First-principles data

At the HSE06 hybrid DFT level, Au substituting for Pd in TaPd (P4/nmm) (1 in 16) shows a substitution energy of 0.77 eV. At the r2SCAN meta-GGA level, Co substituting for Al (Co_Al) in delafossite copper aluminum dioxide (R-3m) (1 in 16) shows a substitution energy of 4.64 eV. At the rev-vdW-DF2 level, Sb substituting for Ge (Sb_Ge) (9-fold site) in Pd3Ni4Ge4 (Imm2) (1 in 12) (remark: doubtful: it includes the strain energy of another functional's geometry) shows a substitution energy of 0.87 eV. At the HSE06 hybrid DFT level, Ti substituting for Nb (site 1 of 4) in Nb6WIr (Amm2) (1 in 24) shows a substitution energy of 0.27 eV. According to DFT (PBEsol), Mn substituting for Ru in RuPd7 (Fm-3m) (1 in 4) (remark: doubtful) has a substitution energy of -1.28 eV. According to PET-OMat-S (machine-learned potential), Cr substituting for Mo (site 3 of 4) in Mo2SSe3 (Pmm2) (1 in 8) (remark: doubtful: it includes the strain energy of another functional's geometry) has a substitution energy of 0.73 eV. At the DFT (PBEsol) level, Zn substituting for Ag (Zn_Ag) in Zr6AuAg (Pm-3) (1 in 4) shows a substitution energy of -0.39 eV. At the mBEEF level, Se substituting for S (Se_S) (site 3 of 6) in Sn2S3Te (P3m1) (1 in 18) (remark: doubtful: it includes the strain energy of another functional's geometry) shows a substitution energy of 0.11 eV. At the MACE-MPA-0 (machine-learned potential) level, Pb substituting for Si (Pb_Si) in wurtz-stannite MgCu2SiSe4 (1 in 4) shows a substitution energy of 1.04 eV. At the PET-OMat-S (machine-learned potential) level, In substituting for Ge (In_Ge) in Fe5Ge3 (P63/mcm) (1 in 12) shows a substitution energy of 1.33 eV. According to r2SCAN+D3(BJ), Te substituting for Se (Te_Se) (site 2 of 3) in ZrPt2S3Se3 (P3m1) (1 in 12) has a substitution energy of 0.30 eV. At the DFT (PBEsol) level, Cu substituting for Pd (Cu_Pd) (8-fold site) in BaPd5 (P6/mmm) (1 in 30) shows a substitution energy of 0.13 eV. At the r2SCAN meta-GGA level, B substituting for O (B_O) in anti-CdI2-type dititanium monoxide (1 in 9) shows a substitution energy of 4.77 eV. According to DFT (PBEsol), Se substituting for C (4-fold site) in Al8C3N4 (R-3m) (1 in 12) has a substitution energy of 0.85 eV. At the rVV10 level, Sb substituting for Nb (Sb_Nb) in Zr3NbTe8 (R-3m) (1 in 4) shows a substitution energy of 1.21 eV. At the PET-OMAD-S (machine-learned potential) level, Cl substituting for S (Cl_S) in CdZn3S2Te2 (P-4m2) (1 in 8) shows a substitution energy of 0.38 eV.